First-principles data

Q: What does PET-OMat-S (machine-learned potential) give for CaTiCl5 (C2/c)?
A: The minimum optical phonon frequency ω_min at the Γ point (imaginary modes negative) is -54.41 cm^-1.